Calculated properties

When an F atom (bonded to Si of the surface; one of 2 alike) of reacted XeF2 (split into Xe (with no bond to the surface) and 2 × F (on Si)) on Si(100)-(2×1) with every dimer capped by one NH2 and one H, the NH2 groups aligned on one side of the row (adsorption density 0.85 nm⁻²) is calculated with r2SCAN+rVV10 (remark: other products may be lower), the interatomic distance of the F-Si bond (adsorbate to substrate) is 1.61 Å and the height above the topmost non-hydrogen atom of the adsorbate-free surface is -0.1 Å.
We ran DFT-HSE06 on monoclinic (P21/c) Hf0.5Zr0.5O2 with La on 3.12% of the cation sites and P on 3.12% of the cation sites (stress-free, one quasi-random Hf15Zr15LaPO64 cell) (remark: not checked against measurements) and found that its computed energy band gap (counting any defect levels) is 5.48 eV.
When an O atom (bonded to 1 Ga and 3 Zn; 3.84 Å from the defect) at interstitial H (charge -1; as a hydroxyl; nearest metals Ga at 2.3 Å, Zn at 2.4 Å, Zn at 2.6 Å, Zn at 2.7 Å and Zn at 2.9 Å) in amorphous Ga-Zn oxide (Ga:Zn = 1:1) is calculated with DFT-r2SCAN (remark: such values missed their lab check; a learned potential made the glass; metals trap two of the electrons), the ¹⁷O quadrupolar coupling constant C_Q is -3.28 MHz and the asymmetry η_Q of the quadrupole coupling tensor is 0.84.
We ran r2SCAN+rVV10 on the band of the bend of OH bonded to two Hf and Mo (mixed with the bend of OH bonded to two Hf; the higher in wavenumber of 2 such; one mode per cell) at the reacting site after the step O-H* + MoO2Cl2 → O-MoO2Cl* + HCl on hydroxylated monoclinic HfO2(001), with 7.6 bridging OH per nm² (1.1 nm² cell) (remark: such values missed their lab check in r2SCAN+rVV10; the product may have lower forms) and found that its harmonic frequency is 787 1/cm.
We ran TASK on V_Si near the interface of HfO2-capped SiO2 on Si(001) (SiO2/Si(001) interface 1 at the upper face of the Si, 4.4 Å deep in Si, site with Si coordination number 4) (remark: one site in one model; one charge is only metastable; a nearby site is lower; a lower state of another sort isn't counted; a broken-symmetry spin state; the same calculation in HSE06 missed its lab check) and found that its Fermi energy relative to the Si VBM at which charge states +1 and 0 are equally stable is -0.10 eV.
When an extra Ir atom in amorphous AlN (charge +3, Fermi level at mid-gap, mean over cells' lowest sites) is calculated with PBEsol on r2SCAN geometries (remark: not checked against measurements; a learned potential made the glass; charge or spin leaves the guest in some cells), the incorporation energy with respect to bulk Ir is 5.10 eV and the solution energy (atomic Ir reference) is -3.27 eV.
When the Be_Ga–V_N center in GaN (charge state 0) is calculated with DFT-r2SCAN (remark: such values missed their lab check, which had only other elements), the initial-state Ga 2p core-level shift (CLS) in binding energy vs. pristine bulk, mean over 3 atoms 2.5 Å from the defect centre is 0.47 eV and the initial-state Ga 2p core-level shift (CLS) in binding energy vs. pristine bulk, mean over 3 atoms 3.8 Å from the defect centre is -0.02 eV.
We ran CCSD(T)//ωB97X-D3(BJ) on the gas-phase dissociative electron attachment e⁻ + SiPhF2 → SiF2⁻ + Ph (remark: not checked against measurements) and found that its thermochemical threshold at 0 K is 1.93 eV.
When gaseous Nb(NtBu)Cl (name: (tert-butylimido)chloroniobium) is calculated with G0W0@ωB97X-D3(BJ)//ωB97X-D3(BJ) (remark: not checked against measurements), the binding energy of the occupied level numbered 13 from the HOMO, degenerate sets counted once is 17.6 eV, the binding energy of the occupied level numbered 14 from the HOMO, degenerate sets counted once is 22.3 eV, the binding energy of the occupied level numbered 15 from the HOMO, degenerate sets counted once is 22.7 eV, the binding energy of the occupied level numbered 16 from the HOMO, degenerate sets counted once is 23.6 eV and the binding energy of the occupied level numbered 17 from the HOMO, degenerate sets counted once is 26.6 eV.
We ran DFT-r2SCAN on Cu substituting for Co at the symmetric Σ3 [1-10] tilt grain boundary with (112) boundary plane in fluorite CoSi2 (solute on the roomiest Co site, 1.04 nm² of boundary per solute atom) (remark: not checked against measurements) and found that its E_seg relative to a substitutional site in bulk CoSi2 (negative if bound) is 0.00 eV.
We ran HSE06 ΔSCF on r2SCAN+rVV10 geometries on a C atom (in CH3; bonded to 3 H, and to Ge of the surface) of reacted InMe3 (split into CH3In (on Ge and Si), CH3 (on Ge) and CH3 (on Si)) on bare Si0.5Ge0.5(100) slab with surface dimers buckled in a p(2 × 2) pattern (adsorption density 0.82 nm⁻²) (remark: not checked against measurements; one random arrangement of the alloy; other products may be lower) and found that its ΔE_B(C 1s) relative to gas-phase TMIn (C bound to 3 H and In) is -0.37 eV.
We ran transition-state theory on HSE06-D3(BJ)//r2SCAN+rVV10 on the etch step (*Ge)2(*GeH)GeH + H2O(g) + H2O(g) → (*Ge)2GeH(OH) + *GeH2 + H2O(g) (H2O breaking the Ge-Ge dimer bond, with a second H2O as the proton's relay) on hydrogen-passivated Ge(100)-2×1 surface with one hydrogen atom on each dimer atom (in-plane cell area of 1.28 nm²) (remark: r2SCAN+rVV10 missed its lab check on barriers) and found that its log₁₀ of the surface reaction rate constant k (s⁻¹) from the adsorbed state at 25 °C is -9.9, its log₁₀ of the surface reaction rate constant k (s⁻¹) from the adsorbed state at 250 °C is -1.0 and its log₁₀ of the surface reaction rate constant k (s⁻¹) from the adsorbed state at 600 °C is 3.6.
When one H2O molecule in amorphous MgSiO3 network (at one cell's bottleneck, in a ring of 1 Mg, 4 Si and 5 O atoms, centred 1.8 Å from the nearest atom of the undisturbed glass, closest contact H to O 1.57 Å) is calculated with transition-state theory on r2SCAN+rVV10 (remark: not checked against measurements; a learned potential made the glass; bonds of the glass change; for the intact gas, which may also react with the glass; a lower path may be missing; uncertain by an order of magnitude or more; a real film may be far more permeable), the log₁₀[P/(mol m⁻¹ s⁻¹ Pa⁻¹)] (that cell, dilute gas, 200 °C) is -33.1, the log₁₀[P/(mol m⁻¹ s⁻¹ Pa⁻¹)] (that cell, dilute gas, 400 °C) is -28.1 and the log₁₀[P/(mol m⁻¹ s⁻¹ Pa⁻¹)] (that cell, dilute gas, 900 °C) is -23.0.
When Ni_C in cubic diamond (C) (charge +1, spin 1/2, about C2v symmetry, nucleus: Ni with 4 C at 1.75 to 1.78 Å, part of the defect and with the most spin) is calculated with PBEsol on HSE06 geometries (remark: transition-metal guests' couplings missed their lab check; much of the isotropic part may be the PAW potential's error; the orbital term is left out, and may be large), the ⁶¹Ni isotropic hyperfine coupling constant a_iso is 4.90 MHz.
When the reaction WOF4* → WOF3* + F* on Si-terminated tetragonal WSi2(112) precovered with 18.5 W per nm² (1.24 nm² cell) is calculated with rev-vdW-DF2 (remark: this method missed its lab check on clean surfaces' barriers; the layer is metastable; only an estimate, as no saddle converged; it binds differently on the clean surface; the clean surface's value is doubtful), the transition-state energy relative to that on the clean surface, both referenced to the gas phase is -4.88 eV.
When an antiparallel bilayer of CdI2-type ZnCl2 on HfS2 midway between AbC AcB and AbC BaC stacking (stacking sequence read from the bottom up, capital letters denote anions, lattice-matched by strain) is calculated with optB86b-vdW (remark: not checked against measurements), the E_tot − E_tot(AbC AcB stacking) is 14.95 meV per unit cell, the interlayer distance between facing atomic planes is 3.147 Å and the dipole potential step (upper vacuum relative to lower vacuum) is 76.7 mV.
We ran ωB97X-D3(BJ) on an intermediate of the gas-phase protolysis PtF5I + HI → PtF4I2 + HF (triplet, whose only reacting bonds are the old Pt-F and the new H-F) and found that its sum of atomic spin populations over the first reactant is 0.41.
When the reaction Ag* + Cl* + HCOOH(g) → Ag vacancy + Ag(HCOO)(g) + HCl(g) at a top Ag atom (originally bonded to 4 Cl) on AgCl (100) (cell area 1.81 nm²) is calculated with r2SCAN+rVV10 (remark: this method missed its lab check on which materials etch; the whole slab distorted, so it may not be the real surface), the energy of the overall reaction per atom removed is 3.62 eV.
We ran G0W0@ωB97X-D3(BJ)//ωB97X-D3(BJ) on gaseous SFCl (name: chlorofluorosulfur) and found that its binding energy of the occupied level numbered 1 from the HOMO, degenerate sets counted once is 9.9 eV, its binding energy of the occupied level numbered 2 from the HOMO, degenerate sets counted once is 13.0 eV, its binding energy of the occupied level numbered 3 from the HOMO, degenerate sets counted once is 13.6 eV, its binding energy of the occupied level numbered 4 from the HOMO, degenerate sets counted once is 14.0 eV, its binding energy of the occupied level numbered 5 from the HOMO, degenerate sets counted once is 17.0 eV and its binding energy of the occupied level numbered 6 from the HOMO, degenerate sets counted once is 17.1 eV.
When the reaction Al(iPr-amd)Cl* → Al(iPr-amd)* + Cl* on Al/Cu-terminated θ-CuAl2(101) (iPr-amd: N,N'-diisopropylacetamidinate) is calculated with harmonic transition-state theory on RPBE//rev-vdW-DF2, the decadic logarithm of the forward rate coefficient in s⁻¹ at 200 °C is 13.0, the decadic logarithm of the forward rate coefficient in s⁻¹ at 300 °C is 13.1, the decadic logarithm of the forward rate coefficient in s⁻¹ at 400 °C is 13.1 and the log10 of the site-normalized backward rate constant in s⁻¹ at unit coverages, 300 °C is 10.3.
We ran harmonic transition-state theory on rev-vdW-DF2 on the reaction Ni(dmap)2* → Ni(CH3N(CH3)CH2C(CH3)O)(dmap)* + H* on Al-terminated NiAl(100) (dmap: 1-dimethylamino-2-propoxide) (remark: this method missed its lab check on barriers; a bond is so stretched that an adsorbate may be little more than its pieces; the barrier may be too low, as DFT didn't follow the whole path) and found that its decadic logarithm of the forward rate coefficient in s⁻¹ at 200 °C is 2.6, its decadic logarithm of the forward rate coefficient in s⁻¹ at 300 °C is 4.5 and its decadic logarithm of the forward rate coefficient in s⁻¹ at 400 °C is 5.8.
We ran r2SCAN+rVV10 on an m-HfO2 (001) slab in vacuum (P21/c, 6 cation layers) (2×1 cell, bare, 1 Mg and 1 V_O per 53 Å² cell with Mg substituted for Hf, dopants in the outermost cation layer) (remark: not checked against measurements) and found that its mean bond-vector displacement upon doping in cation plane 1 from the face nearest the dopants is 0.69 Å, its mean bond-vector displacement upon doping in cation plane 2 from the face nearest the dopants is 0.16 Å, its mean bond-vector displacement upon doping in cation plane 3 from the face nearest the dopants is 0.05 Å, its mean bond-vector displacement upon doping in cation plane 4 from the face nearest the dopants is 0.02 Å, its mean bond-vector displacement upon doping in cation plane 5 from the face nearest the dopants is 0.01 Å and its mean bond-vector displacement upon doping in cation plane 6 from the face nearest the dopants is 0.01 Å.
When a two-atom system of uncharged La and Re in free space (lowest-lying state found, measured from the free-atom dissociation limit) is calculated with scalar-relativistic ωB97M-V (remark: not checked against measurements), the pair interaction energy at an interatomic distance of 0.4 Å is 8846.7 eV, the pair interaction energy at an interatomic distance of 0.45 Å is 6136.7 eV, the pair interaction energy at an interatomic distance of 0.5 Å is 4409.0 eV, the pair interaction energy at an interatomic distance of 0.6 Å is 2422.4 eV, the pair interaction energy at an interatomic distance of 0.7 Å is 1386.1 eV and the pair interaction energy at an interatomic distance of 0.8 Å is 821.2 eV.
When Ag_Ga in GaInZnO4 (space group R3m) (ordered structure, neutral charge state, defect concentration 1×10²⁰ cm⁻³) is calculated with HSE06 (partly with r2SCAN force constants) + T-matrix and Boltzmann transport (remark: the same calculation in r2SCAN missed its lab check; the real, disordered material conducts heat much less well), the mean inverse phonon lifetime at 0.5 THz from defect-induced force-constant changes alone is 0.018 ns⁻¹, the mean inverse phonon lifetime at 1 THz from defect-induced force-constant changes alone is 0.27 ns⁻¹, the mean inverse phonon lifetime at 1.5 THz from defect-induced force-constant changes alone is 1.4 ns⁻¹, the mean inverse phonon lifetime at 2 THz from defect-induced force-constant changes alone is 7.8 ns⁻¹, the mean inverse phonon lifetime at 3 THz from defect-induced force-constant changes alone is 57 ns⁻¹ and the mean inverse phonon lifetime at 4 THz from defect-induced force-constant changes alone is 50 ns⁻¹.
We ran r2SCAN molecular dynamics on the recoil ejection of Si from the surface of β-Si3N4(0001), bare and reconstructed (Si sitting 0.61 Å below the top atom, 4-fold coordinated to substrate N, one run after a 19.68 eV kick straight out along the normal, lateral cell area 1.50 nm², 0 K) and found that its pull-back force on Si at 43.07 fs is 2.60 eV/Å, its pull-back force on Si at 53.1 fs is 2.26 eV/Å, its pull-back force on Si at 66.2 fs is 1.78 eV/Å, its pull-back force on Si at 80.64 fs is 1.04 eV/Å and its pull-back force on Si at 100.58 fs is 0.32 eV/Å.
We ran LAK on r2SCAN geometries on an O atom (bonded to 1 Ga and 3 Zn; 2.43 Å from the defect) at an O vacancy holding one H (charge -1; as H on metal; the missing O was bonded to 2 In and 2 Zn; nearest metals In at 2.0 Å, Zn at 2.0 Å, In at 2.1 Å, Zn at 2.3 Å and Ga at 3.4 Å) in amorphous In-Ga-Zn-O (In:Ga:Zn = 2:1:2) (remark: such values missed their lab check; a learned potential made the glass; it may ionize in a larger cell; metals trap two of the electrons, and in HSE06 such forms are almost never as stable as charge +1; the sign means little, as η is near 1) and found that its ¹⁷O quadrupolar coupling constant C_Q is -2.24 MHz.
We ran rev-vdW-DF2 on an ordered monolayer of the thiol C6HF5S (R-SH → RS* + ½ H2, R = pentafluorophenyl) on unmodified RuAl (110) surface (3.19 molecules/nm², 2 per cell) (remark: not checked against measurements; r2SCAN+rVV10's magnetism here may be an artefact) and found that its ΔE_rxn per molecule (vs uncoated surface + gas, negative if favourable) is -2.24 eV, its reaction energy per unit area relative to the uncoated surface and gas-phase molecules (negative = favorable) is -7.1 eV/nm² and its work function of the surface without the monolayer is 4.95 eV.
When initially bare Co(0001), after adsorbing 14.3 Cl per nm² (0.63 nm² cell) is calculated with rev-vdW-DF2//r2SCAN+rVV10 (remark: a rebuilt layer, which a real surface needn't reach; r2SCAN+rVV10 missed its lab check on level shifts), the work function (WF) is 6.57 eV and the shift in work function (ΔΦ) caused by the surface modification is 1.33 eV.
When Zn at an W site in a-W39Si23N38 (mean across local environments, one per site) is calculated with PBEsol on r2SCAN geometries (remark: not checked against measurements; a learned potential made the glass), the substitution energy relative to bulk Zn and bulk W is 0.56 eV.
We ran DFT-HSE06 on the Al_Si–B_C center in 4H-SiC (4H polytype, charge +1, spin 1/2, on the hexagonal site of Si and the quasi-cubic site of C, about Cs symmetry, nucleus: B with 3 Si at 1.93 to 1.96 Å and 1 Al at 2.38 Å, part of the defect and with the most spin) (remark: this charge is never the stable one; probably depends on the cell's size) and found that its nuclear quadrupole coupling constant of ¹¹B is 4.84 MHz, its asymmetry of the EFG tensor is 0.36, its Voronoi spin population of the atom is 0.168 electrons, its s contribution to the site's PAW-sphere spin magnetisation is 0.005 electrons and its atomic p spin population ρ_p (PAW sphere) is 0.106 electrons.
We ran PBEsol + non-self-consistent spin-orbit coupling on rescaled r2SCAN geometries on an unsupported 0.42-nm-thick nanosheet with (01-12) faces, made of Al3Pt2 (space group P-3m1) (number of atomic layers: 6, T: 300 K, transport axis: [2-1-10]) (remark: not checked against measurements) and found that its ballistic Landauer conductance per width is 3.47 G₀/nm, its area-normalized ballistic conductance is 0.637 ×10¹⁵ S/m², its ballistic G/A as a fraction of the bulk value is 1.33 and its CRTA conductivity divided by the bulk value at identical τ is 0.824.
We ran DFT-PBEsol on the band of the antisymmetric stretch of H bonded to Mo and Si (mixed with the symmetric stretch of H bonded to Mo and Si; one mode per cell) at the reacting site after the step SiH3* → SiH2* + H* (earlier: SiH4 dissociates at its bond to H) on uncovered (110) face of molybdenum (simulation cell of 1.1 nm²) (remark: such values missed their lab check in r2SCAN+rVV10; the product may have lower forms) and found that its harmonic frequency is 990 1/cm.